According to HSE06, a Si dangling bond (backed by two Si and one Ge, a model of the Pb1 centre) near the interface of SiO2/Si0.5Ge0.5(001) strained to Si (1.0 Å into the Si0.5Ge0.5 from interface 1, total charge +1, reaction: Si-H + H in a bond of the channel → bare Si + H2) (remark: one path at one site in one model; this method missed its lab check) has a relative TS energy (reference: neutral dangling bond alone + H2 gas + hole at Ev of Si0.5Ge0.5) of 1.03 eV and a final-state energy relative to the isolated neutral dangling bond, gas-phase H2 and a hole at the Si0.5Ge0.5 VBM of 0.33 eV.